Computed values

compound	symmetry	case	functional	remark	formation energy per atom [eV per atom]
rhombohedral In2Sc2YN5	R3m	R3m ordering, 12% unlike pairs	LDA	doubtful: it includes the strain energy of another functional's geometry	-1.3
tetragonal Zn4SSe3	P4/mmm	-	SevenNet-l3i5 (machine-learned potential)	-	-0.4
hexagonal W2GeSi	P-6m2	-	GGA-PBEsol	-	0.0
rhombohedral Sc3LuO6	R3	-	GGA-PBEsol	doubtful: it includes the strain energy of another functional's geometry	-3.6
hexagonal Ga2NBr	P-6m2	-	rVV10	-	-0.3
monoclinic MoNbSe4	Cm	-	rev-vdW-DF2	-	-0.7
orthorhombic Al2YSc3N6	Pmm2	-	MACE-MPA-0 (machine-learned potential)	-	-1.5
orthorhombic TiHfSr2O6	Amm2	input structure: Amm2 (No. 38)	GGA-PBEsol	-	-3.3